r²SCAN run on V7O3 (space group No. 12) finished: bulk modulus = 177 GPa
r2SCAN+rVV10 run on dolerophanite (copper oxysulfate) finished: density = 4.25 g/cm³, energy above competing phases = 23 meV/atom, cohesive energy = 4.32 eV/atom [experimental value: density 4.171 g/cm³ (dolerophanite, 298 K, X-ray density, X-ray diffraction)]